Formula & Space group & Case & Theory & Remark & Result & measured \\
\hline
AgZn2OH3 & P4/mmm, #123 & - & MACE-MPA-0 (machine-learned potential) & - & Voigt–Reuss–Hill shear modulus 17.77 GPa; Hill-averaged Young's modulus 49.46 GPa; elastic stiffness constant C11 162.5 GPa; elastic stiffness constant C12 92.74 GPa; elastic stiffness constant C13 39.60 GPa; elastic stiffness constant C33 81.81 GPa & - \\
ScInN2 & R-3m & +2.4% uniaxial strain along [1-100], other dimensions held & PBE & - & static dielectric constant κ 60.1 & - \\
ordered CdS0.5Te0.5 & P3m1, #156 & - & PBEsol & - & lowest ω_opt(Γ) (< 0 if imaginary) 27.35 cm-1 & - \\
AlB3N2P2 & - & sheet, +1.5% biaxial strain in its plane & PBEsol & doubtful & ionisation energy 5.51 eV & - \\
fluorite-type LaH2 & Fm-3m, #225 & -0.75% [001] uniaxial strain & PBEsol & without LO-TO splitting & highest-frequency Γ mode without LO–TO splitting 965 cm-1 & - \\
TaV3Si3Ge & Pm, #6 & - & PET-MAD-S 1.6 (machine-learned potential) & doubtful: it relaxed to a cell whose proportions differ from the given one's by over 8% & bulk modulus 164 GPa & - \\
ordered WS0.5Se1.5 & P2/m, #10 & biaxial ε_∥ = +1%, (001) plane & PBE+D3(BJ) & - & volume 19.6 Å³ per atom & - \\
K4BiPO5 & Amm2 & - & PBEsol+D3 & - & calculated band gap E_g 0.00 eV & - \\
ordered In0.5Ga1.5O3 & Cm, #8 & - & LDA & - & heat of formation -2.06 eV/atom & - \\
GeBi2Te4 & - & 2D sheet, uniaxial strain of +1% parallel to the shortest primitive vector & PW91 & - & electron effective mass 0.12 m_0 & - \\
WS2 & - & 2D sheet & MS2 & - & lowest ω_opt(Γ) (< 0 if imaginary) 303.8 cm-1 & - \\
α-GeTe & R3m & -1.2% uniaxial strain along [0001] & PBEsol & without LO-TO splitting & highest-frequency Γ mode without LO–TO splitting 118 cm-1 & unstrained GeTe (rhombohedral, R3m): highest zone-centre phonon 140 cm⁻¹ (A1 mode, Raman) \\